Calculated properties

Ru(0001) with adsorbed CH3C(O)NCH2 was studied in optB88-vdW//rev-vdW-DF2 (remark: the same calculation in rev-vdW-DF2 missed its lab check on binding energies), where its ΔG of adsorption at 200 °C and a pressure of 10 Pa, harmonic adsorbate model equals -1.38 eV, its ΔG of adsorption at 300 °C and a pressure of 10 Pa, harmonic adsorbate model equals -1.08 eV and its ΔG of adsorption at 400 °C and a pressure of 10 Pa, harmonic adsorbate model equals -0.78 eV.
the gas-phase ion-pair formation e⁻ + BEtCl2 → BEtCl⁺ + Cl⁻ + e⁻ was studied in ωB97M-V//ωB97X-D3(BJ) (remark: not checked against measurements), where its thermochemical reaction threshold ΔE(0 K) equals 8.16 eV.
W in an interstitial position in cubic strontium titanate was studied in HSE06 (remark: a lower state may be missing; a further charge may be stable; this method missed its lab check), where its upper limit of the stable charge-state range equals 6 e and its lowest thermodynamically stable charge state equals 0.00 e.
B_i in an m-ZrO2(010) stack between TiN(001) electrodes with 5.5 O/nm² in excess (1.2 Å from the terminating plane of the electrode at interface 1, density per area 9.2×10¹³ cm⁻²) was studied in r2SCAN (remark: one site in one model; includes a wider rearrangement of the stack; only its sign was checked against measurements), where its ΔΦ_e, positive for increasing effective work function equals -0.14 eV.